DFT results

Task: estimate the DFT (r2SCAN) result for Sr2Pd7ZnP3 in #119.
Answer: electrons per atom (filled shells, Pd 4d) 9.4, band centre from the Fermi level (filled shells, Pd 4d) -3.11 eV, electrons per atom (filled shells, Zn 3d) 10, band centre from the Fermi level (filled shells, Zn 3d) -7.00 eV, electrons per atom (filled shells, P 3p) 3.9 and band centre from the Fermi level (filled shells, P 3p) -3.68 eV